First-principles data

Calculations on a neutral Si monovacancy (site 2 of 6) in SnSi₆ [#12] (42-atom cell, Sn-rich) with MACE-MPA-0 (machine-learned potential) yield an E_form of 2.2 eV.
Calculations on a neutral C antisite on the Co site in LaCoC [#131] (24-atom cell, from the pure elements) with r2SCAN meta-GGA (remark: doubtful) yield an E_form of -0.3 eV.
With r2SCAN+SOC, we obtain for a neutral Ag monovacancy (site 1 of 2) in PdAu₁₂Ag₃ [#123] (32-atom cell, from the pure elements) (remark: doubtful: it includes the strain energy of another functional's geometry) an E_form of 0.7 eV.
Calculations on a neutral Ni monovacancy (next to 5 Si and 3 V) in VNi₂Si₃ [#160] (24-atom cell, from the pure elements) with OFR2 (remark: doubtful: it includes the strain energy of another functional's geometry) yield an E_form of 1.7 eV.
With DFT (PBEsol), we obtain for a neutral Pt monovacancy (site 1 of 5) in Mn₃Pt₁₂Sn [#123] (32-atom cell, from the pure elements) an E_form of 2.0 eV.
Calculations on a neutral Se-on-Te antisite (site 2 of 4) in Cd6ZnSe3Te4 [P1] (28-atom cell, from the pure elements) with optB88-vdW (remark: doubtful: it includes the strain energy of another functional's geometry) yield an E_form of -0.5 eV.
With TPSS, we obtain for a neutral In antisite on the Ta site in TaFe₄In [#216] (24-atom cell, from the pure elements) (remark: doubtful: it includes the strain energy of another functional's geometry) an E_form of 1.1 eV.
With vdW-DF-cx, we obtain for a neutral Y monovacancy in La₂YPt₂ [#127] (30-atom cell, from the pure elements) (remark: doubtful: it includes the strain energy of another functional's geometry) an E_form of 1.8 eV.
Calculations on a neutral Si-on-In antisite in a sheet of InSiS3 (30-atom cell, from the pure elements) with LAK (remark: doubtful: it includes the strain energy of another functional's geometry) yield an E_form of 1.7 eV.
With HSE06 hybrid DFT, we obtain for a neutral Ir antisite on the Ni site in Hf₅IrNi₂ [#69] (32-atom cell, from the pure elements) (remark: doubtful: it includes the strain energy of another functional's geometry) an E_form of -1.3 eV.
Calculations on a neutral Mo antisite on the Pt site (site 3 of 5) in MoFePt₁₄ [#123] (32-atom cell, from the pure elements) with r2SCAN+rVV10 (remark: doubtful: it includes the strain energy of another functional's geometry) yield an E_form of -1.0 eV.
Calculations on a neutral Fe monovacancy (site 1 of 3) in ScFeAl [#38] (36-atom cell, from the pure elements) with r2SCAN meta-GGA yield an E_form of 2.6 eV.
Calculations on a neutral Zn monovacancy (8-fold site) in Ba₄Zn₃ [#166] (28-atom cell, Zn-rich) with r2SCAN meta-GGA yield an E_form of 0.6 eV.
Calculations on a neutral Pd monovacancy in Sc₄PdGa₃ [#25] (32-atom cell, from the pure elements) with HSE06 hybrid DFT (remark: doubtful: it includes the strain energy of another functional's geometry) yield an E_form of 2.9 eV.
Calculations on a neutral O vacancy (next to 1 Bi, 1 In and 1 Ru) in RuIn2BiO8 [Cmmm] (24-atom cell, from the pure elements) with r2SCAN meta-GGA (remark: doubtful: the cells may be in different spin or electronic states, so their differences needn't come from the stated change) yield an E_form of 1.9 eV.
Calculations on a neutral O monovacancy in Y₄In₂O [#139] (35-atom cell, from the pure elements) with HSE06 hybrid DFT (remark: doubtful: it includes the strain energy of another functional's geometry) yield an E_form of 6.1 eV.